First-principles data

(11$\bar{2}$0) ordered YAs$_{0.5}$Sb$_{0.5}$ surface (P6$_3$/mmc, hexagonal), t$_{film}$ = 6.2 Å | DFT-r2SCAN | average nearest-neighbor distance ⟨d$_{NN}$⟩ 2.850 angstrom | distance between the top and bottom atomic planes of the slab 4.610 angstrom | minimum interatomic distance 2.766 angstrom
IrSi$_3$Y (I4mm, tetragonal) | DFT-r2SCAN | D(E) averaged from about 0.2 eV below to about 0.2 eV above E$_F$ 0.259 states/eV per atom
NaLuSe2 (R-3m), (11-20) surface, 6.0 Å film | TASK | VBM depth below vacuum 4.59 eV
ordered In$_{0.125}$Ga$_{0.875}$Te$_{0.125}$Se$_{0.875}$ (P1, triclinic), neutral missing Ga atom (site 3 of 7), 32-atom cell, μ$_i$ = μ$_i$(pure element) | PET-OMat-S+D3(BJ) (machine-learned potential) | energy of formation 2.21 eV
Y2ZnSn (P21/m) | DFT-PBEsol | D(E) averaged from about 0.2 eV below to about 0.2 eV above E$_F$ 1.061 states/eV per atom
LaCoNiAs2, (100) film, about 8 Å thick, with Nd for the outermost La | DFT-PBEsol | average nearest-neighbor distance ⟨d$_{NN}$⟩ 2.408 angstrom | thickness t measured between outermost atomic centres 6.627 angstrom | distance from a substituted site to the nearest host atom in the film 2.995 angstrom
(110) Ba$_2$Se$_8$Ti$_3$ surface (C2/m, monoclinic), t$_{film}$ = 6.6 Å | DFT-PBEsol | γ$_{surf}$ 0.30 J m⁻²
fergusonite LuNbO$_4$ | PBEsol+SOC | calculated width of the largest electronic gap close to E$_F$ 3.523 eV | calculated highest occupied to lowest unoccupied eigenvalue gap 3.523 eV
La2Ir3Hg (R-3m) | r²SCAN+SOC (remark: doubtful: it includes the strain energy of another functional's geometry) | E$_{form}$ -0.56 eV/atom
BSe (R$\bar{3}$m, rhombohedral), 2D form, number of layers: 4 | DFT (LDA) | VBM depth below vacuum 5.15 eV
NbW8 (I4/mmm) | DFT-r2SCAN | unit-cell parameter a 9.557 angstrom | c-axis length 3.183 angstrom | mass density 17.86 g cm⁻³ | average nearest-neighbor distance ⟨d$_{NN}$⟩ 2.739 angstrom | average distance from W to its 8 nearest neighbors 2.756 angstrom
(010) ordered In$_{0.25}$Al$_{0.75}$P$_{0.75}$As$_{0.25}$ surface (Cm, monoclinic), t$_{film}$ = 7.9 Å | N12-SX | VBM depth below vacuum 5.94 eV